| Compound | Symmetry | Case | Method | Remark | Result |
|---|---|---|---|---|---|
| second TS in the Zr-O bond-breaking reaction of the ZrO$_2$ model cluster Zr(OH)$_3$-OZr(OH)$_3$ with HF$_2$⁻(aq) | - | 1 further explicit water, etchant at 1 mol/L, a path on which the metal first binds the new group; at this point: Zr-F forms | B3LYP-D4/C-PCM | - | Zr-O bond distance (bond to the leaving group) 1.990 Å; unsigned wavenumber of the imaginary mode 99 cm⁻¹; forming Zr–F bond distance 3.105 Å; angle between the incoming and leaving groups at the reaction center 76 ° |
| amorphous Ga-Zn oxide (Ga:Zn = 5:1) | - | O atom (bonded to 3 Ga; 3.79 Å from the defect) at an O vacancy holding two H (charge +2; as one H on metal and a hydroxyl; the missing O was bonded to 3 Ga; nearest metals Ga at 1.6 Å, Ga at 2.6 Å, Ga at 3.0 Å, Ga at 3.3 Å and Ga at 3.3 Å) | HSE06 on r2SCAN geometries | such values missed their lab check; a learned potential made the glass | C_Q (e²qQ/h) of ¹⁷O 5.24 MHz |
| thermal ALD of ZrSi2 on Si-terminated ZrSi2(021) (axes c < a < b) from Zr(N(CH3)2)4, then SiH3Cl | - | doses: 10 Pa for 2 s then 100 Pa for 10 s, with 5 s purges | a mean-field microkinetic model on RPBE//rev-vdW-DF2 (worse than guessing on published processes) | this model missed its lab check; growth from the precursor alone may be false; the model has no sink for the precursor's carbon, so any that stays limits growth; saturation is unsure, as dense layers rebuild the surface; no growth of ZrSi2; that may be false, as this functional puts deposition too far uphill | net per-cycle Si growth at 400 °C 0.00 atoms/nm²; net per-cycle Zr growth at 400 °C 0.00 atoms/nm² |
| unsupported 6-cation-layer (100) slab cleaved from ferroelectric o-ZrO$_2$ (Pca21) | - | bulk P along [001], H$_2$O surface density of 4 per 26 Å² on each of the two faces | r2SCAN+rVV10 | not checked against measurements; the bare film is only metastable; some molecules are loosely bound and turn easily; sensitive to the arrangement of H | Δ(E$_{vac}$ − E$_{VBM}$) relative to the bare film (bulk VBM, mean of the two faces) -1.29 eV |
| initially clean Mo(110) with 1.2 Br atoms added per nm² | - | recoil ejection of MoBr from the surface, kick along the outward normal to the group MoBr as a whole with ligands that it shared with its neighbours, which has 10 Mo-Mo and 2 Br-Mo bonds to the surface and whose Mo lies 2.09 Å below the highest atom, 0.84 nm² cell at 0 K | PBEsol on r2SCAN geometries | the same calculation in r2SCAN missed its lab check on differences between elements' cohesive energies | unrelaxed removal energy of neutral MoBr (all atoms fixed) 9.89 eV |
| aqueous Cd(OH)(H$_2$O)$_2$-TeH + OH⁻ reaction (Cd–Te cleavage, CdTe cluster model) | - | hydrolytic pathway, 1 M etchant, 3 added explicit waters | LC-ωPBE-D3(BJ)/SMD//B3LYP-D4 | this method missed its lab check; the metal has fewer neighbors than in many solids, so may react far more easily than its film; the metal may hold too few waters; ωB97M-V's barriers on metals are below measured ones | overall free-energy barrier ΔG‡ (25 °C, largest climb from the reactants or any earlier minimum) 52.5 kJ mol⁻¹; log10 k (Eyring, per bond, k in s⁻¹, 25 °C, 1 M etchant) 3.6 |
| zinc-blende indium monophosphide | F$\bar{4}$3m, No. 216 | substitutional Se on the P site complexed with a vacant P site, charge +1, spin 1/2, about C1 symmetry, nucleus: P with 4 In at 2.54 to 2.57 Å, 6.46 Å from the atom with the most spin | HSE | this charge is never the stable one; the isotropic part lacks core polarization | isotropic hfcc a(³¹P) 139 MHz; axial hyperfine parameter b of phosphorus-31 (with A∥ = a + 2b) 18.4 MHz |
| amorphous ZrO2 on amorphous Al2O3 | - | O atom (bonded to 2 Al at 1.74 Å and 1 Zr at 2.50 Å; 1.7 Å from the defect's centre; 1.8 Å into the amorphous Al2O3 from the interface) at an O vacancy (charge +2; 3.0 Å into the amorphous Al2O3 from the interface) in a stack | r2SCAN ΔSCF on HSE06 geometries | atoms' shifts narrowly missed their lab check; one small model of the interface; includes a wider rearrangement of the stack; includes this model's interface dipole | ΔBE(O 1s) vs. the interior mean of defect-free amorphous ZrO$_2$ 0.92 eV |